DFT results

- monoclinic Sc₂Co₃CuAu₃ (Cm): MACE-MPA-0 (machine-learned potential) (remark: doubtful: the cell and its end members may not have kept one structure) energy of mixing from Sc2Co3Cu4 and Sc2Co3Au4 in the Fmmm structure -19.17 meV/atom